DFT (r2SCAN) predicts that SrRuP in P4/nmm, no. 129 has a volume of 24.5 Å³ per atom. DFT (PBEsol) gives Cu6TaVTe8 in P-4m2, no. 115 a volume of 24.7 Å³ per atom.